Computed values

According to r²SCAN+rVV10 with HSE06 band edges, a missing selenium atom (v_Se) in ordered GeTe0.25Se0.75 in Pmn21 (Wyck. 2a, frac. coords. 0 0.76 0.03) (remark: further charges may be stable; By its imaginary polar vibration the perfect crystal would distort at 0 K, and these numbers are for the undistorted form) has a (2+/2-) defect level above the top of the valence band of 0.10 eV and a (2+/2-) defect level below the bottom of the conduction band of 0.78 eV.
At the HSE level, S vacancy in RbDyS2 in R-3m (remark: further charges may be stable; 4f levels left out) shows a (2+/+) defect level above the top of the valence band of 1.94 eV, a (2+/+) defect level below the bottom of the conduction band of 1.26 eV, a (+/0) defect level above the top of the valence band of 2.89 eV and a (+/0) defect level below the bottom of the conduction band of 0.30 eV.
According to HSE, S on O's site in monoclinic ZrO2 in P21/c (site 4e at 0.43 0.17 0.66) (remark: further charges may be stable) has a (4+/2+) defect level above the top of the valence band of 1.60 eV, a (4+/2+) defect level below the bottom of the conduction band of 3.61 eV, a (2+/0) defect level above the top of the valence band of 2.07 eV and a (2+/0) defect level below the bottom of the conduction band of 3.14 eV.
At the PBE0 level, a carbon dopant on an oxygen site (C_O) in hexagonal lanthanum sesquioxide shows a (0/-) defect level above the top of the valence band of 3.42 eV and a (-/2-) defect level above the top of the valence band of 4.04 eV.